- diamond cubic elemental silicon (Fd-3m), substitutional Ga complexed with substitutional S (Ga_Si–S_Si), spin magnetic moments of 0 and 1 μB in charge states +1 and 0, respectively: DD-r2SCAN (remark: such values missed their lab check) luminescence band width at 0 K for capture of an electron by the defect with charge +1 0.07 eV, 0 K emission peak width (FWHM) for capture of a VBM hole by the 0 charge state 0.08 eV
- cubic Y2O3 (Ia-3), Sb on Y's site, on the Y site with 6 O neighbours at a mean 2.28 Å, net spin 1 μB at charge -1 and 0 μB at charge -2: DD-r2SCAN (remark: one charge is never the lowest (negative U); the host also self-traps holes; such values missed their lab check) 0 K emission peak width (FWHM) for capture of a VBM hole by the -2 charge state 0.47 eV
- α-aluminum(III) oxide, Pt dopant on an Al site (Pt_Al), spin magnetic moments of 1 and 0 μB in charge states +2 and +1, respectively: DD-r2SCAN (remark: such values missed their lab check) luminescence band width at 0 K for capture of an electron by the defect with charge +2 0.73 eV
- wurtzite AlN (P63mc), Re on Al's site, net spin 5 μB at charge -1 and 4 μB at charge -2, in a metastable form at charge -2: HISS (remark: such values missed their lab check) 0 K emission peak width (FWHM) for capture of a VBM hole by the -2 charge state 0.45 eV
- 3C-carborundum (F-43m), Be dopant on a Si site (Be_Si), spin magnetic moments of 1 and 0 μB in charge states -1 and -2, respectively: HISS (remark: such values missed their lab check) 0 K emission peak width (FWHM) for capture of a VBM hole by the -2 charge state 0.46 eV
- diamond-cubic Ge (Fd-3m), vacancy of Ge next to a vacancy of Ge, net spin 2 μB at charge -2 and 1 μB at charge -3: HISS (remark: the spin is unsure; a lower electronic state was found; such values missed their lab check) luminescence band width at 0 K for capture of an electron by the defect with charge -2 0.06 eV, 0 K emission peak width (FWHM) for capture of a VBM hole by the -3 charge state 0.02 eV
- β-trisilicon tetranitride, C dopant on a Si site complexed with a Hf dopant on a Si site (C_Si–Hf_Si), spin magnetic moments of 0 and 1 μB in charge states -2 and -3, respectively: DFT (r2SCAN) (remark: it has rearranged away from the named sites; such values missed their lab check) 0 K emission peak width (FWHM) for capture of a VBM hole by the -3 charge state 0.61 eV
- m-hafnium(IV) oxide, Ti dopant on a Hf site complexed with interstitial Li (Ti_Hf–Li_i), spin magnetic moments of 0 and 1 μB in charge states +1 and 0, respectively: DD-r2SCAN (remark: the host also self-traps holes; such values missed their lab check) 0 K emission peak width (FWHM) for capture of a VBM hole by the 0 charge state 0.50 eV
- β-gallium sesquioxide (C2/m), As dopant on a Ga site (As_Ga), 6-fold O-coordinated Ga site, mean distance 2.00 Å, total magnetic moment 1 μB for q = +1 and 0 μB for q = 0, metastable configuration for q = +1: DD-r2SCAN (remark: one charge is never the lowest (negative U); such values missed their lab check) luminescence band width at 0 K for capture of an electron by the defect with charge +1 0.55 eV
- bixbyite diindium trioxide, interstitial H complexed with interstitial O (H_i–O_i), total spin moment of 1 μB in the +2 charge state and 0 μB in the +1 charge state, with a metastable structure in the +1 charge state: HISS (remark: the pair isn't bound at some charges; such values missed their lab check) luminescence band width at 0 K for capture of an electron by the defect with charge +2 0.60 eV
- ordered Hf0.5Zr0.5O2 (Pc), C dopant on an O site complexed with interstitial H (C_O–H_i), O position, neighbour shell 2 Hf + 1 Zr averaging 2.11 Å, spin moment 1 μB at q = 0, 0 μB at q = -1, metastable at q = -1: DFT (r2SCAN) (remark: one charge is never the lowest (negative U); such values missed their lab check) luminescence band width at 0 K for capture of an electron by the defect with charge 0 0.50 eV
- rutile titanium(IV) oxide, Cu dopant on a Ti site (Cu_Ti), spin magnetic moments of 2 and 1 μB in charge states -1 and -2, respectively: DFT (r2SCAN) (remark: depends on the cell's size; such values missed their lab check) luminescence band width at 0 K for capture of an electron by the defect with charge -1 0.46 eV
- hexagonal La2O3 (P-3m1), Bi on La's site, net spin 1 μB at charge -1 and 0 μB at charge -2: DD-r2SCAN (remark: one charge is never the lowest (negative U); the same atoms are lower as another defect; such values missed their lab check) luminescence band width at 0 K for capture of an electron by the defect with charge -1 0.44 eV
- cubic Sc2O3 (Ia-3), vacancy of Sc, on the Sc site with 6 O neighbours at a mean 2.12 Å, net spin 1 μB at charge +2 and 0 μB at charge +1: HISS (remark: the same atoms are lower as another defect; the spin is unsure; may be a broken-symmetry spin state; such values missed their lab check) luminescence band width at 0 K for capture of an electron by the defect with charge +2 0.65 eV
- zinc-blende ZnS (F-43m), Sc on Zn's site, net spin 0 μB at charge +1 and 1 μB at charge 0: hybrid DFT (HSE06) (remark: such values missed their lab check) 0 K emission peak width (FWHM) for capture of a VBM hole by the 0 charge state 0.25 eV
- diamond (carbon), substitutional Co (Co_C), spin magnetic moments of 0 and 1 μB in charge states +1 and 0, respectively: HISS (remark: such values missed their lab check) luminescence band width at 0 K for capture of an electron by the defect with charge +1 0.26 eV, 0 K emission peak width (FWHM) for capture of a VBM hole by the 0 charge state 0.28 eV